| Crystal | Symmetry | System | Theory | Result |
|---|---|---|---|---|
| magnesium zirconium osmium carbide (MgZrOs2C4) | P4mm | - | PBE | average volume per atom 12.3 A^3/atom |
| Ba2LaNbS6 | C2/m | -0.8% biaxial strain in the (001) plane | PBE | longest S–neighbour distance in the first coordination sphere 2.466 Å; εzz (z normal to the (001) plane) 0.916 % |